HSE06 on r2SCAN geometries gives an O atom (bonded to 1 In and 2 Ga at 1.81 to 2.06 Å) in a-InGaZnO4 model prepared by cooling at 3 K/ps (quenched structure 2, no defects) (remark: such values missed their lab check; a learned potential made the glass) a quadrupole coupling C_Q of ¹⁷O of 5.07 MHz.